Simulation summary

Calculations on reidite (ZrSiO4) in I41/a (species: Al) with r2SCAN meta-GGA yield an energy liberated by reaction with solid Al of 1.31 eV per Al atom and a relative mass increase Δm/m0 for the first Al uptake step of 39.3 %.